Computed values

TiPo (P63/mmc), (10-10) slab, d_slab = 6.4 Å | rev-vdW-DF2 | density of states within about 0.2 eV of the Fermi level: 1.100 states/eV per atom
Zr2Ge (zirconium germanide) (I4/mmm), (100) slab, d_slab = 3.9 Å | HSE06 hybrid DFT | density of states within about 0.2 eV of the Fermi level: 0.929 states/eV per atom
Ba-Mg-Pt-Al compound BaMgPt2Al (I-4m2), (100) slab, d_slab = 4.3 Å | MVS (remark: doubtful) | density of states within about 0.2 eV of the Fermi level: 0.497 states/eV per atom
Sc-Pd-In compound ScPd2In2 (P-3m1) | BEEF-vdW | density of states within about 0.2 eV of the Fermi level: 0.383 states/eV per atom
Ti2MoPd (Fm-3m) | r2SCAN meta-GGA | density of states within about 0.2 eV of the Fermi level: 0.426 states/eV per atom | mean Fermi velocity: 3.915 10⁵ m/s
MgLa3Zn4 (R-3m), (10-10) surface, 7.3 Å film | r2SCAN meta-GGA | density of states within about 0.2 eV of the Fermi level: 0.891 states/eV per atom
Sc-Ru-Co compound Sc3Ru2Co, (110)-oriented film, film thickness ~9 Å, {110}-oriented with respect to the parent cubic axes | DFT (PBEsol) | density of states within about 0.2 eV of the Fermi level: 1.057 states/eV per atom
Mg7InSn2 (I4/mmm) | r²SCAN+D3(BJ) | density of states within about 0.2 eV of the Fermi level: 0.190 states/eV per atom
Fe-Co-Al compound Fe5Co6Al, (001)-oriented film, parent-cubic {110} orientation, thickness of about 12 Å, with replacement of the outermost cobalt by copper | r2SCAN meta-GGA | density of states within about 0.2 eV of the Fermi level: 0.458 states/eV per atom | spin polarisation near the Fermi level: -33.03 % | largest spin moment on one atom: 3.044 μB
IrPdGe2 (iridium palladium germanide) (Pmn21), (100) slab, d_slab = 3.6 Å | HSE06 hybrid DFT | density of states within about 0.2 eV of the Fermi level: 0.466 states/eV per atom
YNbN2 (yttrium niobium nitride) (Pnma), (100) slab, d_slab = 14.0 Å | DFT (PBEsol) | density of states within about 0.2 eV of the Fermi level: 0.364 states/eV per atom
Ca2AlF8 (calcium aluminum fluoride), (100)-oriented film, approximately 13 Å thick, indexed in the unit cell of the ordered structure | DFT (PBEsol) | density of states within about 0.2 eV of the Fermi level: 1.018 states/eV per atom
CoAg2Cu3 (P-3m1), (11-20) surface, 8.0 Å film | WC | density of states within about 0.2 eV of the Fermi level: 0.635 states/eV per atom | spin polarisation near the Fermi level: -38.42 % | largest spin moment on one atom: 1.806 μB
tungsten diphosphide (Cmc21), (100) slab, d_slab = 4.7 Å | rev-vdW-DF2 (remark: doubtful) | density of states within about 0.2 eV of the Fermi level: 0.627 states/eV per atom
Ba-Mg-Au-Ag compound BaMg2AuAg (I4mm), (100) slab, d_slab = 4.5 Å | DFT-LDA (remark: doubtful) | density of states within about 0.2 eV of the Fermi level: 0.463 states/eV per atom
Sc-Zn-Sn compound Sc6Zn5Sn (Cmmm), (010) slab, d_slab = 21.3 Å | r²SCAN+rVV10 | density of states within about 0.2 eV of the Fermi level: 0.892 states/eV per atom
V-Co compound V7Co (I4/mmm), (100) slab, d_slab = 4.1 Å | HSE12s | density of states within about 0.2 eV of the Fermi level: 1.107 states/eV per atom
Mg-Ag-Bi compound MgAgBi, (110)-oriented film, thickness ≈ 12 Å, Cu substituted for the outermost Ag | BEEF-vdW | density of states within about 0.2 eV of the Fermi level: 0.168 states/eV per atom
MnFe3Ni (I4mm), (110) surface, 3.9 Å film | r2SCAN meta-GGA | density of states within about 0.2 eV of the Fermi level: 0.525 states/eV per atom | spin polarisation near the Fermi level: -42.30 % | largest spin moment on one atom: 3.959 μB
Co-Pd-Au-Sn compound CoPdAu2Sn4 (C2/m), (010) slab, d_slab = 10.3 Å | HSE06 hybrid DFT | density of states within about 0.2 eV of the Fermi level: 0.398 states/eV per atom
Fe-Rh-Al compound FeRh2Al8, (001)-oriented film, slab thickness of about 11 Å, indexed in the ordered cell, Al atoms nearest the surface replaced with Si | DFT (PBEsol) | density of states within about 0.2 eV of the Fermi level: 0.464 states/eV per atom | spin polarisation near the Fermi level: -7.59 % | largest spin moment on one atom: 1.430 μB
Fe5Co4Ge (iron cobalt germanide) (C2/m) | r2SCAN meta-GGA (remark: doubtful: two programs disagree under PBEsol) | density of states within about 0.2 eV of the Fermi level: 0.292 states/eV per atom
Zr3Se (zirconium selenide) (I-4), (100) slab, d_slab = 11.0 Å | r2SCAN meta-GGA | density of states within about 0.2 eV of the Fermi level: 0.990 states/eV per atom
ScPd, (110) film, about 9 Å thick | DFT-LDA | density of states within about 0.2 eV of the Fermi level: 0.819 states/eV per atom
Ni2CuGe4 (nickel copper germanide) (R-3m), (0001) slab, d_slab = 16.2 Å | r2SCAN meta-GGA | density of states within about 0.2 eV of the Fermi level: 0.422 states/eV per atom
La-Ir-Zn compound LaIrZn (P-6m2), (11-20) slab, d_slab = 6.5 Å | HSEsol | density of states within about 0.2 eV of the Fermi level: 0.357 states/eV per atom
Zr3Ta2C5 (zirconium tantalum carbide) (C2/m), (100) slab, d_slab = 14.0 Å | r²SCAN+SOC | density of states within about 0.2 eV of the Fermi level: 0.377 states/eV per atom
Ag-Al compound Ag6Al (R-3) | HSE06 hybrid DFT | density of states within about 0.2 eV of the Fermi level: 0.260 states/eV per atom
Ti3MnPd4 (P4/mmm) | WC | density of states within about 0.2 eV of the Fermi level: 0.652 states/eV per atom
Pd-Au-Sn compound PdAu2Sn6, (100)-oriented film, slab thickness of about 10 Å, indexed in the ordered cell, Sn atoms nearest the surface replaced with In | HSE06 hybrid DFT | density of states within about 0.2 eV of the Fermi level: 0.280 states/eV per atom
Co-Pt-Cu compound Co2Pt3Cu (P4/mmm) | EV93 | density of states within about 0.2 eV of the Fermi level: 0.777 states/eV per atom | spin polarisation near the Fermi level: -53.96 % | largest spin moment on one atom: 1.983 μB
Mo2GaC (molybdenum gallium carbide), (10-10)-oriented film, with a thickness of about 8 Å | HISS | density of states within about 0.2 eV of the Fermi level: 0.502 states/eV per atom